First-principles data

Crystal	Method	Remark	Result
single copper adatom on Al(111) whose surface layer is a quarter Co	GGA-PBEsol	the clean slab's structure differs between functionals; the added element's arrangement is assumed	distance to the nearest Co atom (at the easiest hop's saddle) 2.31 Å; height above the clean surface's outermost atom (at the easiest hop's saddle) 0.97 Å; Bader charge (at the easiest hop's saddle) -0.69 e; magnitude of its Hirshfeld spin moment (at the easiest hop's saddle) 0.00 μB
a single Ta adatom on Co(0001) under 1.5% of biaxial tension	RPBE	-	distance to the nearest Co atom (at its lowest site) 2.28 Å; height above the clean surface's outermost atom (at its lowest site) 1.68 Å; Bader charge (at its lowest site) 0.67 e; magnitude of its Hirshfeld spin moment (at its lowest site) 0.78 μB; energy in the hcp hollow less that in the fcc hollow -0.279 eV